Calculated properties

With HSE06, we obtain for Mo on Ti's site in Pb2ZrTiO6 (R3m) a distance from the Mo atom to its nearest neighbour, O (charge +2) of 1.81 Å, a displacement of the Mo atom from the lattice site (charge +2) of 0.03 Å, a distance from the Mo atom to its nearest neighbour, O (charge +1) of 1.78 Å, a displacement of the Mo atom from the lattice site (charge +1) of 0.06 Å, a distance from the Mo atom to its nearest neighbour, O (charge 0) of 1.95 Å and a displacement of the Mo atom from the lattice site (charge 0) of 0.09 Å.
With r2SCAN+rVV10, we obtain for a free-standing (101) film of 12 cation layers cut from polar orthorhombic (Pca21) HfO2 (polar axis c, with 3 H2O taken up on each face and 1 × (H⁺ taken off on the positive face and H⁺ added on the negative face) per 36 Å² cell) (remark: not checked against measurements) an effective coordination number in cation layer 7 (counted from the polarization's positive face) of 6.8, an effective coordination number in cation layer 8 (counted from the polarization's positive face) of 6.8, an effective coordination number in cation layer 9 (counted from the polarization's positive face) of 6.8, an effective coordination number in cation layer 10 (counted from the polarization's positive face) of 6.8, an effective coordination number in cation layer 11 (counted from the polarization's positive face) of 6.9 and an effective coordination number in cation layer 12 (counted from the polarization's positive face) of 6.2.
Calculations on CH3O adsorbed on O-precovered Ru(0001) with 11.8 O atoms per nm² (1.02 nm² surface supercell) with rev-vdW-DF2 yield a net Bader charge on the adsorbate of -0.35 e, a work function change on adsorption of -0.81 eV and a highest harmonic wavenumber of the adsorbate of 3031 cm-1.
Calculations on an O atom (bonded to 1 In, 1 Ga and 1 Zn; to 2 In, 1 Ga and 1 Zn without the defect; 2.51 Å from the defect) at an O vacancy holding one H (charge -1; as H on metal; the missing O was bonded to 2 In and 2 Ga; nearest metals Ga at 1.8 Å, Ga at 2.3 Å, In at 2.5 Å, Zn at 3.4 Å and In at 3.5 Å) in amorphous phase of InGaZnO4 (270 K/ps quench) with r2SCAN (remark: such values missed their lab check; a learned potential made the glass; the structure isn't a minimum in HSE06; it may ionize in a larger cell; metals trap two of the electrons, and in HSE06 such forms are almost never as stable as charge +1; includes a lasting rearrangement of the glass) yield a quadrupole coupling C_Q of ¹⁷O of 5.84 MHz and a field-gradient asymmetry η of 0.71.